DFT results

Ru(CH2CHCHCH2)(PhEt) adsorbed on Ru(0001) precovered with 3.8 NH per nm², 1.59 nm² cell, PhEt: ethylbenzene
functional: rev-vdW-DF2
remark: a bond is so stretched that an adsorbate may be little more than its pieces
length of the Ru–H bond in the adsorbed state: 1.91 Å
length of the C–H bond in the adsorbed state: 1.16 Å

amorphous Ga-Zn oxide (Ga:Zn = 5:1), 12 Zn atoms, defect-free, quenched sample 4
functional: LAK on r²SCAN geometries
remark: such values missed their lab check; a learned potential made the glass
mean absolute ⁶⁷Zn NQCC (C_Q) over all Zn nuclei: 24.0 MHz
⁶⁷Zn QCC C_Q (mean magnitude over the 8 atoms with oxygen coordination number 4): 25.0 MHz
⁶⁷Zn QCC C_Q (mean magnitude over the 3 atoms with oxygen coordination number 5): 12.6 MHz

interstitial Ni in amorphous GeO₂, charge +3, mean over cells' lowest sites
functional: r2SCAN meta-GGA
remark: a learned potential made the glass; charge or spin leaves the guest in some cells; an electronic state is unsure
net Bader charge of Ni: 1.41 e
total spin moment of the cell: 1 μB

cubic BAs, Ti interstitial defect (Tiᵢ), charge +1, 3 unpaired electrons, no free-carrier scattering
functional: HSE06 (partly with r²SCAN force constants) + T-matrix and Boltzmann transport
remark: the same calculation in r2SCAN missed its lab check on dopants that give free carriers; leaves out scattering by the defect's spin or reorientation
defect density required to reduce the lattice thermal conductivity by 10% at 300 K: 2.5e+17 per cm³
defect density required to reduce the lattice thermal conductivity by 50% at 300 K: 2.7e+18 per cm³

otherwise H-passivated (110) surface of Si, band of the Si-Cl stretch of Cl bonded to Si (mixed with the motion of the slab's own bonds; one mode per cell) at the reacting site after the step BCl3(g) → BCl2* + Cl* (at two bonded surface atoms (bare Si and bare Si)), 1.3 nm² cell
functional: r²SCAN+rVV10
remark: not checked against measurements; the product may have lower forms
surface-normal component of the infrared intensity per cell: 8.0 km/mol

CaF2 [Fm-3m], La on Ca's site, net spin 0 μB at charge -1 and 1 μB at charge -2
functional: r2SCAN meta-GGA
remark: one charge would lose its carrier to a band
generalised configuration coordinate offset ΔQ between the -1 and -2 charge states: 1.50 amu^½ Å
largest single-atom relaxation between charge states -1 and -2: 0.08 Å

wurtzite GaN [P6₃mc, No. 186], Li-Mn pair (Li_Ga–Mn_Ga), charge 0, Cs symmetry, local vibrational mode: the 4th highest of 7, in a phonon gap
functional: r2SCAN meta-GGA
remark: its lab check passed, but had no case like this
change in harmonic vibrational wavenumber on substituting ⁶Li for ⁷Li in the defect: 8.4 cm⁻¹

the reaction SiH2I2* → SiHI2* + H* on Ni-terminated δ-Ni2Si(100) (axes b < a < c) precovered with 5.7 Cl per nm², 1.05 nm² cell
functional: harmonic transition-state theory on r²SCAN+rVV10//rev-vdW-DF2
remark: the same calculation in rev-vdW-DF2 missed its lab check on clean surfaces' barriers
log10(k_rev/s⁻¹) at 300 °C, per site at unit coverages: 6.0
log10 of the reactive sticking coefficient at 300 °C, neglecting site blocking by the layer: 0.0